First-principles data

compound	system	functional	bond length of the newly formed C–Ga bond in the product state [Å]
GaF3(01-12) at its fivefold site	ligand transfer F* + Ga(CH3)3 → CH3* + GaF(CH3)2, which hands CH3 to a top Ga atom (originally bonded to 5 F), 2.01 nm² cell	r²SCAN+rVV10	1.94